First-principles data

Within RPBE//r²SCAN+rVV10, the reaction OH(surface) + 1/2 Cl2(g) → Cl(surface) + 1/2 O2(g) + 1/2 H2(g) on α-cristobalite SiO2(101) featuring 4.9 non-geminal silanols per nm², after Cl-for-OH exchange of 1.2 per nm² (1.63 nm^2 surface supercell) (remark: not checked against measurements) is found to have a ΔEr averaged over coverage from 0 to this value of 1.59 eV. Within DFT-HSE06, the Σ13 (320)[001] symmetric tilt grain boundary in diamond-cubic Si (remark: not checked against measurements) is found to have an interfacial work of separation of 2.68 J/m². Within PBEsol ΔSCF on r²SCAN+rVV10 geometries, a Br atom (bonded to 3 Cu of the surface) of reacted BrF3 (split into Br (on Cu) and 3 × F (on Cu)) on pristine Cu(111) (1.14 nm⁻² coverage) (remark: not checked against measurements; other products may be lower) is found to have a XPS chemical shift of Br 3d5/2 vs. Br bonded to 3 F in BrF3(g) (adsorbate-free surface work function added) of -8.16 eV. Within LAK on r²SCAN geometries, a Ga atom (bonded to 4 O; 2.96 Å from the defect) at an O vacancy holding one H (charge +1; as H on metal; the missing O was bonded to 2 In and 1 Ga; nearest metals In at 2.0 Å, Ga at 2.0 Å, In at 2.1 Å, Ga at 3.0 Å and In at 3.5 Å) in low-density amorphous InGaZnO4 (5.24 g/cm³) (remark: such values missed their lab check; a learned potential made the glass) is found to have a ⁷¹Ga quadrupolar coupling constant C_Q of 15.7 MHz. A C atom (bonded to O and 2 C, and to Ru of the surface; C-O 1.42 Å, C-C 1.44 to 1.50 Å, C-surface Ru 2.11 Å) of intact adsorbed hexafluoroacetylacetone (enol) on pristine Ru(0001) (0.99 nm⁻² coverage) was studied in r²SCAN on r²SCAN+rVV10 geometries, where its ground-state QTAIM charge of C equals 0.41 e, its Bader atomic charge q(C) in the core-hole final state, hole charge counted equals -0.55 e and its gain in QTAIM electron population of the adsorbate due to the core hole (exaggerates the charge transfer) equals 0.82. Within ωB97M-V//PBE0-D3(BJ), the gas-phase reaction Nb(O)H3 → Nb(O)H2 + H (remark: not checked against measurements) is found to have a bond dissociation enthalpy at 298 K of 286.4 kJ mol⁻¹, a Gibbs free energy change of the reaction at 298 K and 1 bar of 249 kJ mol⁻¹, a Gibbs free energy change of the reaction at 500 K and 1 bar of 223 kJ mol⁻¹ and a Gibbs free energy change of the reaction at 700 K and 1 bar of 196 kJ mol⁻¹. Within rev-vdW-DF2//r²SCAN+rVV10, the reaction Mo(C6H6)2 → C12H11Mo* + H* (by C-H scission) at a full inhibitor layer of (dimethylamino)trimethylsilane (bound by SiMe3(NMe2) → SiC5H14N* + ½ H2; 2.0 per nm²), less one molecule per cell, on bare W(110) surface (simulation cell cross-section 1.48 nm²) (remark: not checked against measurements; a structure isn't fully relaxed) is found to have a transition-state energy relative to the separated reactants of -2.92 eV, a transition-state energy difference between the inhibited and uninhibited surfaces (inhibited − uninhibited, each at its best site) of 0.27 eV and an E(adsorbed products) − E(separated reactants) of -3.45 eV. An O atom (neighbours Zn at 1.94 Å (which has 4 O), Zn at 2.00 Å (4 O), In at 2.12 Å (6 O), In at 2.15 Å (6 O)) in amorphous indium zinc oxide with an atomic In:Zn ratio of 1:3 (defect-free, melt-quenched sample 4) was studied in DFT-r2SCAN (remark: not checked against measurements; a learned potential made the glass), where its initial-state chemical shift of the O 1s binding energy from its mean in the defect-free film equals 0.08 eV.